| formula | system | method | remark | result |
|---|---|---|---|---|
| gas-phase reaction Al(EtCp) → Al(CH3) + cyclo[C(CH2)CHCHCHCH] | - | optB88-vdW//PBE0-D3(BJ) | the same calculation in ωB97M-V missed its lab check on main-group barriers; the saddle lies below the separated products | activation enthalpy at 298 K (one step) 221.4 kJ/mol |
| vapor-phase conversion of BBr$_3$ and CH$_3$ into BBr$_2$ and CH$_3$Br by an abstraction mechanism | - | CCSD(T)//ωB97X-D3(BJ) | the same calculation in ωB97M-V missed its lab check on activation energies; the saddle lies below the separated products; its basis overbinds saddles with such heavy atoms, so the barrier is probably too low | Δ‡H at 298 K (doublet PES, referenced to separated reactants) 114.4 kJ/mol |
| the gas-phase ligand exchange Rh(CH2CHCH2)3 + SiCl4 → Rh(CH2CHCH2)2Cl + SiCl3CH2CHCH2 | - | r2SCAN-D4//ωB97X-D3(BJ) | not checked against measurements; part of the path wasn't followed, so the barrier may be higher | ΔH‡(298 K) relative to separated reactants on the singlet surface 102.7 kJ/mol |
| gas-phase reaction AlHI2 → AlI + HI | - | r2SCAN-D4//PBE0-D3(BJ) | the same calculation in ωB97M-V missed its lab check on main-group barriers | activation enthalpy at 298 K (one step) 222.6 kJ/mol |
| gas-phase reaction AlH2I → AlH + HI | - | ωB97M-V | not checked against measurements | enthalpy of activation at 298 K (one step) 259.5 kJ/mol; Gibbs free energy of activation at 298 K and 1 bar (one step) 256 kJ/mol; Gibbs free energy of activation at 500 K and 1 bar (one step) 254 kJ/mol; Gibbs free energy of activation at 700 K and 1 bar (one step) 252 kJ/mol; molar entropy of activation for one step at 298 K and 1 bar 12 J/(mol K) |
| gas-phase reaction Ca(OEt)2 → Ca(OH)(OEt) + C2H4 | - | PBE0-D3(BJ) | not checked against measurements | enthalpy of activation at 298 K (one step) 257.7 kJ/mol; molar entropy of activation for one step at 298 K and 1 bar 4 J/(mol K) |
| the gas-phase reaction SnH3(OtBu) → SnH2 + tBuOH | - | ωB97M-V//PBE0-D3(BJ) | not checked against measurements | enthalpy of activation at 298 K (one step) 198.5 kJ/mol; Gibbs free energy of activation at 298 K and 1 bar (one step) 199 kJ/mol; Gibbs free energy of activation at 500 K and 1 bar (one step) 199 kJ/mol; Gibbs free energy of activation at 700 K and 1 bar (one step) 199 kJ/mol |
| gas-phase reaction Rh(allyl)(cod) + NH3 → Rh(NH2)(cod) + propene | cod: 1,5-cyclooctadiene | PBE0-D3(BJ) | not checked against measurements; the saddle lies below the separated products; the barrier from the reactants' complex may be much higher | enthalpy of activation at 298 K (one step, relative to separated reactants) 62.9 kJ/mol; entropy of the transition state relative to the separated reactants at 298 K and 1 bar, single step -157 J/(mol K) |